HSE06 run on an O vacancy near the interface of SiO2 on Si3N4 (model 2), 5.4 Å into the amorphous SiO2 from interface 1, at a site bonded to 2 Si (remark: one site in one model; its rebonding leaves an atom further out short of a bond; this method missed its lab check) finished: Et − Ev (+2/0), a-Si3N4 = 0.26 eV, trap level (+2/0) below EC of a-Si3N4 = 4.19 eV, Et − Ev (+2/0), a-SiO2 = 2.94 eV, trap level (+2/0) below EC of a-SiO2 = 4.53 eV